r2SCAN+rVV10 gives Ag4 cluster adsorbed on monolayer MoS2 (energetically best mounded or standing shape) a shortest Ag-Ag internuclear distance in the cluster of 2.63 angstrom, a d_min(S_surf) of 2.50 angstrom, a qB(cluster) of 0.49 e, a net Hirshfeld spin moment of the cluster of 0.0 μ_B and an adhesion energy of the cluster to the support, without cluster relaxation energy (positive = attractive) of 2.12 eV.
r2SCAN+rVV10 gives adsorbed Ag cluster of size n = 4 on Si(111) whose top Si atoms each carry one H (energetically best mounded or standing shape) a shortest Ag-Ag internuclear distance in the cluster of 2.60 angstrom, a d_min(H_surf) of 1.81 angstrom, a qB(cluster) of 0.04 e, a net Hirshfeld spin moment of the cluster of 0.0 μ_B and an adhesion energy of the cluster to the support, without cluster relaxation energy (positive = attractive) of 1.38 eV.
r2SCAN+rVV10 predicts that a cluster of 2 Ag atoms on α-cristobalite SiO2(101) with 4.9 surface F per nm² (energetically best mounded or standing shape) has a shortest Ag-Ag internuclear distance in the cluster of 2.52 angstrom, a d_min(O_surf) of 2.63 angstrom, a qB(cluster) of 0.08 e, a net Hirshfeld spin moment of the cluster of 0.0 μ_B and an adhesion energy of the cluster to the support, without cluster relaxation energy (positive = attractive) of 0.47 eV.
r2SCAN+rVV10 predicts that Ag_3 on TiN(111) whose next N layer is fully replaced by O (energetically best mounded or standing shape) (remark: an idealized termination) has a shortest Ag-Ag internuclear distance in the cluster of 2.61 angstrom, a d_min(O_surf) of 2.27 angstrom, a qB(cluster) of 0.79 e, a net Hirshfeld spin moment of the cluster of 0.0 μ_B and an adhesion energy of the cluster to the support, without cluster relaxation energy (positive = attractive) of 2.76 eV.